Calculated properties

Compound; Space group; Method; Incompressibility [GPa]; experimental value
MgB12; Fm-3m; DFT-r2SCAN; 209; -
LaCu6Si2; P4/mmm; DFT-r2SCAN; 124; -
GdHfB4; P6/mmm; DFT-r2SCAN; 202; -
RbNa3Hg4; Pmma; DFT-r2SCAN; 15; -
La7GeP5; Cmcm; r²SCAN+rVV10; 67; -
CsSbS2; P21/c; r²SCAN+rVV10; 21; -
ZnAs2; I4_122; r²SCAN+rVV10; 57; ZnAs2 (P21/c): bulk modulus = 56 GPa
SnP2Se6; R3; r²SCAN+rVV10; 22; -
MnNb3S6; P6_322; DFT-r2SCAN; 75; -
CoPtO2; R-3m; DFT-r2SCAN; 264; -
NbSiSb; P4/nmm; DFT-r2SCAN; 142; -
Y2Ir9B6; R-3m; DFT-r2SCAN; 257; -
AlTi4N3 MAX phase; -; r²SCAN+rVV10; 216; bulk modulus = 216 GPa (MAX phase)
Rb2PdF6; Fm-3m; r²SCAN+rVV10; 24; -
HfNbP; Pnma; DFT-r2SCAN; 186; -
GdNpTe4; Imm2; DFT-r2SCAN; 46; -
SrPt6As2; Pa-3; DFT-PBEsol; 171; -
rutile TaO2; P42/mnm; DFT-r2SCAN; 274; -
Cu3In2; P-3m1; DFT-r2SCAN; 100; -
SrAg4Cd; P-6m2; DFT-PBEsol; 72; -
Mg2Ag5Cd5; C2/m; DFT-r2SCAN; 76; -
Ca2(CN2)F2; P-3m1; r²SCAN+rVV10; 84; -
Ca5TaN5; Pbcm; DFT-r2SCAN; 94; -
Zn2Sn2AsP3; C2; DFT-r2SCAN; 71; -
Bi24V2O41; P222; DFT-PBEsol; 55; -
Al5As3S3; Pmm2; DFT-r2SCAN; 52; -
Ag2HfTe3; C2/m; DFT-r2SCAN; 36; -
Mg4In5Ga; P-1; DFT-r2SCAN; 48; -
BaMnGaF7; C2/c; r²SCAN+U; 71; -
BaCdSbP; I4/mmm; r²SCAN+rVV10; 48; -
Cu3In3O8; P-1; r²SCAN+rVV10; 113; -
Pt4SeS3; P-4m2; DFT-r2SCAN; 137; -